hexagonal PtSn, yttrium substituting for platinum (Y(Pt)), site fraction 1/16 by r²SCAN → density of states N(E) averaged over approximately EF ± 0.4 eV 0.404 states/eV per atom
Ga5PAs3Sb [R3m], (11-20) surface, 6.1 Å film by GAM → EA 4.47 eV
InGa3P3Sb [#156], (11-20) surface plane, film 6.0 angstroms in thickness by r2SCAN+rVV10+SOC (remark: doubtful: it includes the strain energy of another functional's geometry) → surface formation energy 0.73 J/m^2
LaCoNiGa5 [#44] by r²SCAN → bulk elastic modulus 98 GPa
La2YAlO6 [R-3], Ca substituting for Y, 1 in 4 by BLYP (remark: doubtful: it includes the strain energy of another functional's geometry) → substitution energy E_sub 3.42 eV
W2Al5 [#127], (100) surface plane, film 4.6 angstroms in thickness by HSE06 → electron work function 4.48 eV
FeTaNbO6 [Cm] by PBEsol+DMFT → maximum dynamically screened moment of a d shell in the paramagnetic state 3.869 μ_B, instantaneous d-shell moment (maximum over sites) 3.889 μ_B
AgZnGaTe3 [#8], (010) surface plane, film 10.8 angstroms in thickness by r²SCAN → surface formation energy 0.26 J/m^2
Ca2AuGe2 [#12], strontium substituting for calcium (Sr(Ca)) (11-fold site), site fraction 1/12 by WC (remark: doubtful: it includes the strain energy of another functional's geometry) → substitution energy E_sub 0.26 eV
LaPd2Au [Pmma] by r²SCAN → ΔEf -0.80 eV per atom
Sr2GeNAs [#11], (010) surface plane, film 7.9 angstroms in thickness by LDA → calculated direct band gap 0.565 eV
WMoS2Se2 [#12] by SevenNet-l3i5+D3(BJ) (machine-learned potential) (remark: without LO-TO splitting) → maximum zone-center phonon frequency (no LO-TO splitting) 424 1/cm